## AsClLi4 (space group R-3m)
WC results
electron effective mass m*: 0.21 m0

## scandium lutetium aluminum oxide Sc2LuAlO6 (space group P-6m2)
DFT (PBEsol) results
electron effective mass m*: 0.59 m0

## sodium zinc oxide Na2Zn2O3 (space group P43212)
DFT-LDA results
electron effective mass m*: 0.24 m0

## ordered In0.375Al0.625P (space group Cm)
r2SCAN meta-GGA results
remark: doubtful
electron effective mass m*: 0.35 m0

## lithium silver chloride Li4AgCl5 (space group R-3m)
r²SCAN+D3(BJ) results
electron effective mass m*: 0.78 m0

## CaGaGeH (space group P3m1), -1% biaxial strain in the (0001) plane
DFT-LDA results
remark: doubtful: the gap is so narrow that the bands may be inverted
electron effective mass m*: 0.31 m0

## potassium lead titanium oxide K2PbTiO4 (space group I-4m2)
DFT (PBE) results
remark: doubtful
electron effective mass m*: 1.11 m0

## gallium aluminum nitride Ga2AlN3 (space group Immm)
optB88-vdW results
electron effective mass m*: 0.28 m0

## Sc2Se2Te, atomically thin sheet
revPBE results
electron effective mass m*: 0.64 m0

## WMo3S8 (space group Pmm2)
DFT (PBE) results
remark: doubtful
electron effective mass m*: 0.73 m0

## O8Si2SnZr (space group Amm2), under 1.5 GPa pressure
DFT (PBEsol) results
electron effective mass m*: 0.35 m0

## ordered Mg0.5Zn0.5O (space group P3m1), ε = +2% along [0001], all other strain components zero
DFT (PBE) results
electron effective mass m*: 0.26 m0

## Ca3O6S (space group Cmcm), under 2 GPa pressure
DFT-LDA results
electron effective mass m*: 0.59 m0

## Ge2S2SeSn2Te (space group Pm), uniaxial strain ∥ [001]: -0.8%
DFT-LDA results
electron effective mass m*: 0.44 m0

## ordered Al0.5Ga1.5O3 (space group R3), +3% biaxial strain in (0001), no Poisson relaxation
DFT (PBEsol) results
electron effective mass m*: 0.22 m0

## Ge2O6ScTa (space group Fm-3m)
DFT (PBE) results
electron effective mass m*: 0.28 m0